1. Y7Sc7Te2Se12 in P1, close pair: TM (remark: doubtful: it includes the strain energy of another functional's geometry) pair binding energy (negative = bound) -0.041 eV
2. Zn₄Ge₄SiAs₇ in C2, monoclinic, well-separated dopants: PET-MAD-S 1.6 (machine-learned potential) pair binding energy (negative = bound) 0.088 eV
3. Ca5LaAg4Ga2 in P4/mmm, middle pair: HSE06 hybrid DFT (remark: doubtful: it includes the strain energy of another functional's geometry) pair binding energy (negative = bound) -0.135 eV
4. Ge₃Bi₁₀Se₂Te₂₁ in Cm, monoclinic, middle dopant pair: rVV10 pair binding energy (negative = bound) -0.295 eV
5. W₉Sn₂Pt₁₆ in Immm, orthorhombic, near configuration: PET-OMAD-S (machine-learned potential) pair binding energy (negative = bound) -0.075 eV
6. Ba₃Ti₃PO₈ in Cm, monoclinic, near configuration: r2SCAN meta-GGA (remark: doubtful) pair binding energy (negative = bound) -4.133 eV
7. Bi₃Sb₉Se₁₀Cl₂Te₆ in P1, triclinic, middle dopant pair: HSE06+D3(BJ) (remark: doubtful: it includes the strain energy of another functional's geometry) pair binding energy (negative = bound) -0.091 eV
8. Ca₂Hf₂Ge₂O₉Cl in P1, triclinic, near configuration: r2SCAN meta-GGA (remark: doubtful: the cells may differ in a second way, such as a distortion that only some of them made, so their differences needn't come from the stated change) pair binding energy (negative = bound) -3.299 eV